Task: estimate the r2SCAN meta-GGA result for Hg_Al (2-fold site) in Fe-Al compound FeAl5 [I4/mcm] (1 of 40 replaced).
Answer: density of states N(E) averaged over approximately EF ± 0.4 eV 0.559 states/eV per atom

Task: estimate the DFT-LDA result for Bi substituting for Te (next to 2 Ge, 3 In and 1 Sn) in In2SnGeTe4 [P2/m] (12.5% Bi).
Answer: density of states N(E) averaged over approximately EF ± 0.4 eV 0.423 states/eV per atom

Q: What does MS-PBEl give for neutral v_Mo (site 2 of 2) in Ti-Mo-Al compound Ti4Mo3Al9 [P4/mmm] (supercell size: 32 atoms)?
A: The density of states N(E) averaged over approximately EF ± 0.4 eV is 0.631 states/eV per atom.

Task: estimate the DFT (PBEsol) result for Fe_Co (next to 4 Co and 8 Ni) in W-Co-Ni compound WCo3Ni4 [I4/mmm] (1 of 12 replaced).
Answer: density of states N(E) averaged over approximately EF ± 0.4 eV 1.096 states/eV per atom, spin polarization near EF -32.01 %, net spin magnetisation per cell 18.68 μ_B and max. atomic spin moment ms 2.716 μ_B

Q: What does HSEsol give for Ba5SrLa2In8 [I4/mmm]?
A: The density of states N(E) averaged over approximately EF ± 0.4 eV is 0.528 states/eV per atom.

Task: estimate the HISS result for Cd_Zn (6-fold site) in Sc-Zn compound ScZn2 [P6_3/mmc] (1 of 24 replaced).
Answer: density of states N(E) averaged over approximately EF ± 0.4 eV 0.505 states/eV per atom

Task: estimate the vdW-DF3-opt2 result for neutral v_Au in Sc-Au compound ScAu4 [C2/m] (supercell size: 30 atoms) (remark: doubtful: the average over energy may be far from the value at the Fermi level itself, and can even change the other way).
Answer: density of states N(E) averaged over approximately EF ± 0.4 eV 0.327 states/eV per atom

Q: What does HSE06 hybrid DFT give for Ru3Co3CuNi [Pmm2]?
A: The density of states N(E) averaged over approximately EF ± 0.4 eV is 0.507 states/eV per atom, the spin polarization near EF is 4.17 % and the max. atomic spin moment ms is 2.251 μ_B.

Q: What does r2SCAN meta-GGA give for a neutral C-on-Si antisite (site 5 of 5) in Si5C3 [P3m1] (32-atom cell)?
A: The density of states N(E) averaged over approximately EF ± 0.4 eV is 0.127 states/eV per atom.

Q: What does r2SCAN meta-GGA give for neutral v_Bi in Sc-Ni-Bi compound Sc5Ni2Bi [I4/mcm] (supercell size: 32 atoms)?
A: The density of states N(E) averaged over approximately EF ± 0.4 eV is 1.015 states/eV per atom.

Q: What does DFT-LDA give for neutral v_Zr (8-fold site) in Zr10Ga3Sb3 (zirconium gallium antimonide) [P-62m] (supercell size: 32 atoms)?
A: The density of states N(E) averaged over approximately EF ± 0.4 eV is 0.703 states/eV per atom.

Q: What does optPBE-vdW give for the Mn-Pd-Ag compound MnPd14Ag [P4/mmm]?
A: The density of states N(E) averaged over approximately EF ± 0.4 eV is 1.425 states/eV per atom, the spin polarization near EF is 3.92 % and the max. atomic spin moment ms is 3.922 μ_B.

Q: What does HSE06 hybrid DFT give for Mg_Si (9-fold site) in Nb5Si3 (niobium silicide) [Fmmm] (1 of 12 replaced)?
A: The density of states N(E) averaged over approximately EF ± 0.4 eV is 0.273 states/eV per atom.

Task: estimate the DFT (PBEsol) result for Cd_Ti in Cr3Si-type Ti3Pt (8.33% Cd substitution).
Answer: density of states N(E) averaged over approximately EF ± 0.4 eV 1.140 states/eV per atom

Q: What does DFT (PBEsol) give for neutral v_W in WTiC2 (tungsten titanium carbide) [Pmm2] (supercell size: 32 atoms)?
A: The density of states N(E) averaged over approximately EF ± 0.4 eV is 0.641 states/eV per atom.

Task: estimate the r2SCAN meta-GGA result for MgRuIrGe (magnesium ruthenium iridium germanide) [F-43m].
Answer: density of states N(E) averaged over approximately EF ± 0.4 eV 0.387 states/eV per atom

Task: estimate the OFR2 result for HfZrAg2 [P4mm].
Answer: density of states N(E) averaged over approximately EF ± 0.4 eV 0.531 states/eV per atom

Task: estimate the HSE06 hybrid DFT result for Nb4CuSi [P4/mcc].
Answer: density of states N(E) averaged over approximately EF ± 0.4 eV 0.661 states/eV per atom

Task: estimate the v2-sregTM result for Sb_Mo (site 2 of 2) in TaMo2ReSe8 (tantalum molybdenum rhenium selenide) [Pmm2] (1 of 4 replaced).
Answer: density of states N(E) averaged over approximately EF ± 0.4 eV 0.363 states/eV per atom, spin polarization near EF -0.83 %, net spin magnetisation per cell 0.146 μ_B and max. atomic spin moment ms 0.065 μ_B

Task: estimate the rMGGAC result for the Ag-Au-In-Sn compound AgAuIn2Sn2 [P-4m2] (remark: doubtful).
Answer: density of states N(E) averaged over approximately EF ± 0.4 eV 0.337 states/eV per atom

Task: estimate the HSE12s result for neutral v_Bi in Sr-Au-Bi compound Sr2Au3Bi [Fmmm] (supercell size: 36 atoms).
Answer: density of states N(E) averaged over approximately EF ± 0.4 eV 0.335 states/eV per atom

Q: What does r²SCAN+SOC give for Hf substituting for Nb (next to 1 C and 5 N) in Ti5Nb3C2N6 [Pm] (1 in 6)?
A: The density of states N(E) averaged over approximately EF ± 0.4 eV is 0.379 states/eV per atom.

Q: What does GAM give for ZrNbTa2Si2 (zirconium niobium tantalum silicide) [P4mm]?
A: The density of states N(E) averaged over approximately EF ± 0.4 eV is 0.459 states/eV per atom.

Q: What does DFT-LDA give for Cd_Al (12-fold site) in Ti-Ni-Al compound Ti6Ni7Al16 [Fm-3m] (1 of 16 replaced)?
A: The density of states N(E) averaged over approximately EF ± 0.4 eV is 0.464 states/eV per atom.